Simulation summary

- gaseous Y(EtCp)3: PBE0-D3(BJ) permanent dipole moment 0.98 D, orbital energy of the HOMO -5.44 eV, computed E_LUMO − E_HOMO 4.29 eV, zero-point vibrational correction 1104.5 kJ mol⁻¹, entropy at 298 K and standard pressure 660 J/(mol K), harmonic wavenumber of the most intense infrared absorption 786 cm^-1
- pair of neutral F and Ar atoms in vacuum, lowest electronic state found, positive when Ar carries the partial positive charge: scalar-relativistic r²SCAN μ(R = 0.8 Å) -1.00 D, μ(R = 0.9 Å) -0.85 D, μ(R = 1 Å) -0.63 D, μ(R = 1.1 Å) -0.56 D, μ(R = 1.2 Å) -0.65 D, μ(R = 1.3 Å) -0.36 D
- pair of neutral Mg and Xe atoms in vacuum, lowest electronic state found, positive when Xe carries the partial positive charge: scalar-relativistic r²SCAN μ(R = 0.2 Å) 4.61 D, μ(R = 0.25 Å) 2.92 D, μ(R = 0.3 Å) 0.17 D, μ(R = 0.35 Å) -0.56 D, μ(R = 0.4 Å) -2.34 D, μ(R = 0.45 Å) -1.37 D
- gaseous SnF3: PBE0-D3(BJ) permanent dipole moment 3.10 D, orbital energy of the HOMO -8.77 eV, computed E_LUMO − E_HOMO 3.22 eV, zero-point vibrational correction 14.0 kJ mol⁻¹, entropy at 298 K and standard pressure 316 J/(mol K), harmonic wavenumber of the most intense infrared absorption 625 cm^-1
- gaseous SeH(OiPr), name: hydrido(isopropoxo)selenium: ωB97M-V without VV10//ωB97X-D3(BJ) permanent dipole moment 1.48 D
- pair of neutral Cr and Hg atoms in vacuum, lowest electronic state found, positive when Hg carries the partial positive charge: scalar-relativistic r²SCAN μ(R = 0.3 Å) 0.64 D, μ(R = 0.35 Å) 0.46 D, μ(R = 0.4 Å) -0.15 D, μ(R = 0.45 Å) 0.27 D, μ(R = 0.5 Å) 0.32 D, μ(R = 0.6 Å) -3.27 D
- pair of neutral V and Cd atoms in vacuum, lowest electronic state found, positive when Cd carries the partial positive charge: scalar-relativistic r²SCAN μ(R = 0.25 Å) -0.19 D, μ(R = 0.3 Å) 1.37 D, μ(R = 0.35 Å) 1.52 D, μ(R = 0.4 Å) 1.57 D, μ(R = 0.45 Å) 1.68 D, μ(R = 0.5 Å) 1.36 D
- gaseous GeF, name: fluorogermylidyne radical: ωB97M-V without VV10//ωB97X-D3(BJ) permanent dipole moment 1.98 D
- gaseous CFI, name: fluoroiodomethylene: ωB97M-V without VV10//ωB97X-D3(BJ) permanent dipole moment 0.68 D
- gaseous HfMeCl, name: chloro(methyl)hafnium: ωB97M-V without VV10//ωB97X-D3(BJ) permanent dipole moment 1.88 D
- gaseous AuCl(C2H4), name: chloro(ethylene)gold: ωB97M-V without VV10//ωB97X-D3(BJ) permanent dipole moment 6.15 D
- gaseous Nb(iBu)F4: PBE0-D3(BJ) permanent dipole moment 2.21 D, orbital energy of the HOMO -8.55 eV, computed E_LUMO − E_HOMO 5.71 eV, zero-point vibrational correction 341.2 kJ mol⁻¹, entropy at 298 K and standard pressure 461 J/(mol K), harmonic wavenumber of the most intense infrared absorption 685 cm^-1
- gaseous MoHF3: PBE0-D3(BJ) permanent dipole moment 0.58 D, orbital energy of the HOMO -7.46 eV, computed E_LUMO − E_HOMO 4.96 eV, zero-point vibrational correction 33.2 kJ mol⁻¹, entropy at 298 K and standard pressure 321 J/(mol K), harmonic wavenumber of the most intense infrared absorption 712 cm^-1
- pair of neutral Si and La atoms in vacuum, lowest electronic state found, positive when La carries the partial positive charge: scalar-relativistic r²SCAN μ(R = 1.2 Å) 3.76 D, μ(R = 1.3 Å) 4.00 D, μ(R = 1.4 Å) 3.41 D, μ(R = 1.5 Å) 3.34 D, μ(R = 1.6 Å) 3.74 D, μ(R = 1.8 Å) 3.94 D
- gaseous Fe(C5Me5)2: PBE0-D3(BJ) permanent dipole moment 0.00 D, orbital energy of the HOMO -5.28 eV, computed E_LUMO − E_HOMO 5.02 eV, zero-point vibrational correction 1175.3 kJ mol⁻¹, entropy at 298 K and standard pressure 655 J/(mol K), harmonic wavenumber of the most intense infrared absorption 3038 cm^-1
- gaseous Ca(hmds)2(tmeda), from the crystal with space group C2/c, 2 formula units per primitive cell, hypothetical packing copied from the Sr analogue: rev-vdW-DF2 permanent dipole moment 8.00 D, average Ca–N bond length 2.460 Å
- gaseous TaMe2: PBE0-D3(BJ) (remark: a ground state's spin is unsure) permanent dipole moment 0.17 D, orbital energy of the HOMO -4.99 eV, computed E_LUMO − E_HOMO 3.31 eV, zero-point vibrational correction 173.5 kJ mol⁻¹, entropy at 298 K and standard pressure 336 J/(mol K), harmonic wavenumber of the most intense infrared absorption 1148 cm^-1
- pair of neutral S and Sb atoms in vacuum, lowest electronic state found, positive when Sb carries the partial positive charge: scalar-relativistic r²SCAN μ(R = 0.6 Å) -1.52 D, μ(R = 0.7 Å) 0.92 D, μ(R = 0.8 Å) 1.34 D, μ(R = 0.9 Å) 0.94 D, μ(R = 1 Å) 0.37 D, μ(R = 1.1 Å) -0.14 D
- an isolated pair of neutral Sn and Te atoms, lowest electronic state found, positive if the Te end is positive: scalar-relativistic r²SCAN μ(R = 2.4 Å) -1.78 D
- gaseous SiH, name: silylidyne radical: ωB97M-V without VV10//ωB97X-D3(BJ) permanent dipole moment 0.02 D
- gaseous La(C8H17N2)3 (C8H17N2 has SMILES CC[N-]C(C)=NC(C)(C)C), from the crystal with space group P21/c, 4 formula units per primitive cell, hypothetical packing copied from the Gd analogue: rev-vdW-DF2 permanent dipole moment 0.55 D, average La–N bond length 2.526 Å
- gaseous Ir(C2H4)2(SiH3): ωB97X-D3(BJ) total dipole moment 2.08 D
- gaseous Ru(C13H19)2 (C13H19 has SMILES C=C(C)[CH-]C1=CCC2CC1C2(C)C), from the crystal with space group P21, 2 formula units per primitive cell, hypothetical packing copied from the Fe analogue: rev-vdW-DF2 permanent dipole moment 0.55 D, average Ru–C bond length 2.218 Å
- gaseous [Mg(iBu)2]2: PBE0-D3(BJ) permanent dipole moment 1.60 D, orbital energy of the HOMO -5.95 eV, computed E_LUMO − E_HOMO 5.38 eV, zero-point vibrational correction 1264.8 kJ mol⁻¹, entropy at 298 K and standard pressure 740 J/(mol K), harmonic wavenumber of the most intense infrared absorption 3088 cm^-1
- gaseous MoH2(CO)3: ωB97X-D3(BJ) (remark: a species has a lower, rearranged form) total dipole moment 3.67 D
- an isolated pair of neutral Rb and Ta atoms, lowest electronic state found, positive if the Ta end is positive: scalar-relativistic r²SCAN μ(R = 2.4 Å) -6.49 D, μ(R = 2.6 Å) -6.74 D, μ(R = 2.8 Å) -7.12 D
- pair of neutral Y and Hf atoms in vacuum, lowest electronic state found, positive when Hf carries the partial positive charge: scalar-relativistic r²SCAN μ(R = 1.4 Å) -0.53 D, μ(R = 1.5 Å) -0.66 D, μ(R = 1.6 Å) -0.86 D, μ(R = 1.8 Å) -1.56 D, μ(R = 2 Å) -3.99 D, μ(R = 2.2 Å) -3.99 D
- gaseous RhH(MeCp)Cl: ωB97X-D3(BJ) total dipole moment 6.39 D
- gaseous TeBr: PBE0-D3(BJ) (remark: spin-orbit coupling is treated only roughly) permanent dipole moment 0.95 D, orbital energy of the HOMO -6.35 eV, computed E_LUMO − E_HOMO 2.04 eV, zero-point vibrational correction 1.7 kJ mol⁻¹, entropy at 298 K and standard pressure 264 J/(mol K), harmonic wavenumber of the most intense infrared absorption 276 cm^-1
- gaseous MoCl2(CO)2, name: dicarbonyldichloromolybdenum: ωB97M-V without VV10//ωB97X-D3(BJ) permanent dipole moment 0.55 D
- pair of neutral Ar and Ca atoms in vacuum, lowest electronic state found, positive when Ca carries the partial positive charge: scalar-relativistic r²SCAN μ(R = 1.8 Å) -1.41 D, μ(R = 2 Å) -2.26 D, μ(R = 2.2 Å) -2.79 D, μ(R = 2.4 Å) -3.02 D, μ(R = 2.6 Å) -2.98 D, μ(R = 2.8 Å) -2.74 D
- gaseous Si(NEtMe)(OMe)3: PBE0-D3(BJ) permanent dipole moment 0.83 D, orbital energy of the HOMO -6.37 eV, computed E_LUMO − E_HOMO 6.19 eV, zero-point vibrational correction 631.4 kJ mol⁻¹, entropy at 298 K and standard pressure 537 J/(mol K), harmonic wavenumber of the most intense infrared absorption 1144 cm^-1